Crystal, Symmetry, Case, Method, Remark, Result
rock-salt strontium monoselenide, -, H interstitial, HSE, -, trap level Et − Ev (+1/-1) 1.79 eV; trap depth Ec − Et (+1/-1) 1.28 eV
Mg2Pt3O8, C2/m, "F-on-O substitution, Wyck. 4i, x/a = 0.4, y/b = 0, z/c = 0.63", r²SCAN with HSE06 band edges, further charges may be stable, trap level Et − Ev (+1/0) 1.48 eV; donor ionization energy (+1/0) 1.56 eV; acceptor ionization energy (0/-1) 2.25 eV; trap depth Ec − Et (0/-1) 0.79 eV